Computed values

| crystal | space group | system | functional | remark | computed E_gap [eV] | experimental value |
|---|---|---|---|---|---|---|
| cupric oxide (CuO) | No. 156 | - | DFT (PBEsol) | - | 0.00 | - |
| ordered Hf0.5Ti0.5Cu2In | No. 123 | - | AM05 | - | 0.00 | - |
| ordered HgBr1.5I0.5 | No. 25 | - | HSE06+D3(BJ) | - | 1.99 | - |
| FrCsPb2F6 | Fm-3m | - | TASK | - | 4.81 | - |
| ordered Mg0.75Zn0.25O | No. 215 | - | DD-PBE0 | - | 5.60 | - |
| LuPd2Ge2 | I4/mmm | - | hybrid DFT (HSE06) | - | 0.00 | - |
| Ti6Cd2Cu | No. 69 | +2.25% uniaxial strain along [010] | hybrid DFT (HSE06) | - | 0.00 | - |
| ordered SrGaAlTe0.5S3.5 | No. 8 | +2.4% uniaxial strain along [100] | r2SCAN0 | - | 4.69 | - |
| Hf3Se3S2Te | No. 1 | - | HSE06+D3 | - | 1.07 | - |
| InAl2P3 | No. 31 | on the lattice of InAl2As3 | hybrid DFT (HSE06) | - | 2.04 | - |
| CdPSeS2 | No. 12 | - | r2SCAN+D3(BJ) | - | 2.03 | - |
| ZrNbGa2Sb2 | P4mm | - | hybrid DFT (HSE06) | - | 0.00 | - |
| AgZnVS3O | No. 1 | - | hybrid DFT (HSE06) | - | 1.62 | - |
| Cs2NaRhCl6 | No. 225 | - | DFT (r2SCAN) | - | 1.71 | - |
| CaZn4Se4Te | Imm2 | +4.5% shear strain between [100] and [010] | hybrid DFT (HSE06) | - | 1.97 | - |
| Ba5Ta4O15 | No. 164 | +3% biaxial strain in the (0001) plane, other dimensions held | HSEsol | - | 4.33 | unstrained Ba5Ta4O15 (hexagonal layered perovskite, P-3m1): optical gap 3.97 eV (powder, 298 K, UV-vis diffuse reflectance) |
| ordered AlSCl0.5Br0.5 | No. 8 | - | DFT (LDA) | - | 3.11 | - |
| akimotoite (magnesium metasilicate) | - | - | WC | - | 6.18 | MgSiO3 (enstatite, Pbca): band gap 8.8 eV (300 K, normal-incidence specular reflectance) |
| BaCaNi | No. 11 | -2% uniaxial strain along [100] | PBEsol+DMFT | - | 0.00 | - |
| FeCdSn2SbAs3 | No. 8 | - | HSEsol | not the ground state | 0.00 | - |
| Mo3AlGa2Sb3 | Fmm2 | -1.6% biaxial strain in the (100) plane | optB86b-vdW | - | 0.00 | - |
| MnP-type nickel germanide | - | +2% uniaxial strain along [001], other dimensions held | HSEsol | - | 0.00 | - |
| Ge6STe5 | No. 164 | - | HISS+SOC | - | 0.35 | - |
| InSb3P2As2 | No. 8 | on the lattice of InGa3P2As2 | hybrid DFT (HSE06) | - | 0.00 | - |
| Sr2CdI6 | P-31m | at 3 GPa | MGGAC | - | 3.23 | - |
| Sc3AlN4 | Pm-3m | -2.25% uniaxial strain along [001], other dimensions held | B3LYP | - | 1.79 | - |
| 2H-BaNiO3 | P63/mmc | -3% uniaxial strain along [0001] | DFT (PBEsol) | - | 1.12 | - |
| SrIn2O4 | Pnma | +0.8% biaxial strain in the (001) plane | hybrid DFT (HSE06) | - | 3.39 | unstrained SrIn2O4 (tunnel structure, Pnma): band gap 3.6 eV |
| Zn5Se3Te2 | Imm2 | - | DFT (PBEsol) | - | 0.98 | - |
| ordered Cd0.5Zn0.5S | No. 26 | - | hybrid DFT (HSE06) | - | 2.64 | - |
| Mg2CuSn | No. 123 | - | r2SCAN+SOC | - | 0.00 | - |
| ordered Sc0.2Ga0.8N | No. 119 | - | hybrid DFT (HSE06) | - | 3.01 | - |